DFT results

TaNbW<sub>2</sub>S<sub>2</sub>O<sub>6</sub> (space group Cm) by PBE -> DOS within ~0.4 eV of E<sub>F</sub> 0.390 states/eV per atom
Ti<sub>3</sub>CN<sub>2</sub> (space group P2<sub>1</sub>/m), neutral Ti-site vacancy (next to 2 C and 4 N), 24-atom cell, chemical potentials of the pure elements by revTPSS (remark: doubtful: it includes the strain energy of another functional's geometry) -> ΔE<sub>f</sub> 5.12 eV
HfNi<sub>2</sub>Si<sub>2</sub> (space group I4/mmm), Sb incorporated on the Si sublattice, on 1 of 10 sublattice sites by SevenNet-0 (machine-learned potential) -> ΔE<sub>sub</sub> 1.66 eV
In<sub>5</sub>AlP<sub>6</sub> (space group Pm) by PBE -> a-axis lattice constant 7.203 Å, b-axis lattice constant 4.157 Å, unit-cell parameter c 10.18 Å
WN (space group P63/mmc), neutral N interstitial, 32-atom cell by r2SCAN -> DOS within ~0.4 eV of E<sub>F</sub> 0.314 states/eV per atom
InAuSb<sub>2</sub> (space group P3m1), Ga incorporated on the Au sublattice, on 1 of 9 sublattice sites by r2SCAN -> ΔE<sub>sub</sub> -0.71 eV
alpha-quartz SiO2 (space group P3221) by WC (remark: doubtful: it includes the strain energy of another functional's geometry) -> ΔH<sub>f</sub> -2.85 eV/atom; vs expt.: formation enthalpy = -910.7 kJ/mol, or -3.1463 eV/atom (α-quartz, 298 K)
(11-20)-oriented In<sub>2</sub>AlAsSb<sub>2</sub> surface (space group P3m1), 6.7 Å thin film by r2SCAN -> computed energy band gap 0.60 eV
TiPBr (space group P3m1), neutral Ti vacancy, 27-atom cell, from the pure elements by PBE+D3(BJ) -> ΔE<sub>f</sub> 3.72 eV
ilmenite-type MgTiO<sub>3</sub>, P incorporated on the O sublattice, dopant: P, 16.7% by PBEsol -> M<sub>tot</sub> per cell 1 Bohr magnetons, max. atomic spin moment m<sub>s</sub> 0.396 Bohr magnetons
ScAlN<sub>2</sub> (space group R3m), neutral N-site vacancy (next to 1 Al and 3 Sc), 28-atom cell, chemical potentials of the pure elements by LDA -> ΔE<sub>f</sub> 4.70 eV
SnSiO4 (space group Cmmm), (010) surface, 12.9 Å film by LDA -> ionization energy 7.59 eV